{"formula": "Ni3Si", "sg": "Pm-3m", "case": "Cd migration by the interstitial mechanism", "xc": "PBEsol on r2SCAN geometries", "remark": "not checked against measurements", "barrier to long-range 3D migration [eV]": 1.98, "solution energy at the highest saddle point, relative to bulk Cd [eV]": 7.19}
{"formula": "a free-standing (001) film of 6 cation layers cut from monoclinic (P21/c) Hf0.5Zr0.5O2", "case": "Hf and Zr in alternate planes, 2×1 cell, bare, doped with 1 Ca for Hf and 1 O vacancy per 53 Å² cell, dopants in the middle layers", "xc": "one-shot HSE06 on r2SCAN+rVV10 orbitals and geometries", "remark": "not checked against measurements", "E_sol(Ca) per Ca, rocksalt CaO absorbed, monoclinic HfO2 expelled [eV per Ca]": 1.141}
{"formula": "an extra B atom in amorphous WSi2", "case": "mean over cells, at the most stable site", "xc": "r2SCAN", "remark": "a most stable site has a host atom moved to another place, and a lower one may have been missed; a learned potential made the glass", "shortest B–host distance [Å]": 2.05, "nearest-neighbour count of B": 6.3}
{"formula": "monoclinic hafnium oxide", "sg": "#14", "case": "V_O-Ti_Hf, O site in a shell of 3 Hf, mean radius 2.08 Å, charge states +1 and 0 with net moments of 1 μB and 2 μB respectively", "xc": "HSE06", "remark": "a real capture probably passes through an excited state; such barriers missed their lab check, and real ones can be far lower", "Eb,n (classical, CC diagram, q = +1 before capture) [eV]": 0.07, "Marcus barrier for electron capture in charge state +1 [eV]": 0.06}
{"formula": "hydroxylated monoclinic ZrO2 (-111) facet with 4.5 μ-OH groups per nm²", "case": "surface Zr atom (bonded to 6 O, and to N of the adsorbate; 1.6 Å below the adsorbate-free surface's top heavy atom) beside intact adsorbed NH3, surface coverage 0.75 nm⁻²", "xc": "r2SCAN ΔSCF on r2SCAN+rVV10 geometries", "remark": "its lab check passed, but had no case like this; a bond of the surface opens; less sure for a transition metal in a compound", "XPS chemical shift of Zr 3d5/2 from the substrate component [eV]": -0.32, "Zr 3d5/2 XPS shift due to initial-state effects, measured from the substrate's own peak [eV]": -0.46, "core-hole screening contribution to the Zr 3d5/2 BE shift relative to the substrate signal [eV]": 0.14}
{"formula": "bare Ru(0001) slab", "case": "one impact of a neutral 25 eV Cl atom, perpendicular impact, aimed 0.77 Å laterally from a surface Ru at the very top and 1.30 Å from a deeper Ru 2.0 Å beneath the top, 0 K slab, at the instant of greatest force on the projectile", "xc": "r2SCAN+rVV10 on r2SCAN geometries", "remark": "not checked against measurements; one trajectory, not a mean", "potential energy referenced to the undisturbed surface and a distant projectile [eV]": 12.64}
{"formula": "wurtzite Al0.67Sc0.33N(0001) film sandwiched between Ti-terminated TiN(111) electrodes under short-circuit conditions", "case": "8 cation planes thick, ordered alloy with zigzag chains of the rarer cation, rock-salt TiN strained to fit the film, single domain, with Si in place of all the outermost cations at its top interface", "xc": "PBEsol on r2SCAN+rVV10 geometries", "remark": "not checked against measurements; the electrode is strained by up to 5.6%; an interface reacted; carriers spilled into the film in r2SCAN+rVV10, so barriers and fields reflect a pinned band edge, not the interface; such voltages were far off in lab checks, mostly with the wrong sign", "Vbi at D = 0 (top electron barrier minus bottom) [V]": -0.44}
{"formula": "isolated Ir adatom on Al(111) under 3% biaxial compressive strain", "xc": "transition-state theory on RPBE", "remark": "not checked against measurements; the prefactor is assumed, and may be tenfold off", "jump rate per path along the easiest diffusion direction at 25 °C [s⁻¹]": 7.2e+08, "jump rate per path along the easiest diffusion direction at 100 °C [s⁻¹]": 5.5e+09, "jump rate per path along the easiest diffusion direction at 250 °C [s⁻¹]": 6.2e+10, "jump rate per path along the easiest diffusion direction at 400 °C [s⁻¹]": 2.5e+11}